Within r2SCAN meta-GGA, CsHgZnF6 [P42/mmc] is found to have a volumetric mass density of 5.63 g/cc, a formation energy with respect to competing phases of 82 meV/atom, an atomisation energy per atom of 2.95 eV per atom and a density of states at the Fermi level of 0.31 per eV per atom. Within r2SCAN meta-GGA, CsPbSb [C2/m] is found to have a volumetric mass density of 5.90 g/cc, a formation energy with respect to competing phases of -56 meV/atom, an atomisation energy per atom of 2.49 eV per atom and a density of states at the Fermi level of 0.12 per eV per atom. CuGaGe2P4 [I-4] was studied in r2SCAN+rVV10, where its volumetric mass density equals 4.35 g/cc, its formation energy with respect to competing phases equals -13 meV/atom and its atomisation energy per atom equals 3.93 eV per atom. Within r2SCAN meta-GGA, AgPtAl2O4 [P2/m] is found to have a volumetric mass density of 8.15 g/cc, a formation energy with respect to competing phases of 52 meV/atom, an atomisation energy per atom of 5.53 eV per atom and a density of states at the Fermi level of 0.18 per eV per atom. Within r2SCAN+U+rVV10, CuZn4O5 [I-4] is found to have a volumetric mass density of 5.85 g/cc and a formation energy with respect to competing phases of 75 meV/atom. ZnGa2SiAs4 [I-42m] was studied in r2SCAN meta-GGA, where its volumetric mass density equals 5.00 g/cc, its formation energy with respect to competing phases equals 1 meV/atom and its atomisation energy per atom equals 3.27 eV per atom. Within r2SCAN+rVV10, wurtzite magnesium telluride [P63mc] is found to have a volumetric mass density of 3.77 g/cc, a formation energy with respect to competing phases of -493 meV/atom and an atomisation energy per atom of 3.19 eV per atom. As measured, MgTe (P63mc) has a density of 3.85 g/cm³ (wurtzite). As measured, MgTe (phase not stated) has a cohesive energy of 571 kJ/mol, or 2.96 eV per atom (heats of formation). Cu7Co6ScO14 [R-3] was studied in r2SCAN+U, where its volumetric mass density equals 6.21 g/cc and its formation energy with respect to competing phases equals 24 meV/atom. Within r2SCAN+rVV10, 4H-stannic selenide is found to have a volumetric mass density of 5.82 g/cc, a formation energy with respect to competing phases of -67 meV/atom and an atomisation energy per atom of 3.40 eV per atom. Experiment gives SnSe2 (P-3m1) a cohesive energy of 3.03 eV per atom (heats of formation). Experiment gives SnSe2 (trigonal, P-3m1) a density of 6.01 g/cm³. ScTeBr [Pmmn] was studied in rev-vdW-DF2, where its volumetric mass density equals 4.64 g/cc and its formation energy with respect to competing phases equals 23 meV/atom. Within r2SCAN meta-GGA, Mg2AlTi9N12 [R3m] is found to have a volumetric mass density of 4.83 g/cc, a formation energy with respect to competing phases of 30 meV/atom, an atomisation energy per atom of 6.22 eV per atom and a density of states at the Fermi level of 0.31 per eV per atom. Within r2SCAN meta-GGA, Na2BeF4 (disodium tetrafluoroberyllate) [Cmcm] is found to have a volumetric mass density of 2.66 g/cc and an atomisation energy per atom of 4.59 eV per atom. In experiments on Na2BeF4 (α (hexagonal)), the density is 2.6 g/cm³.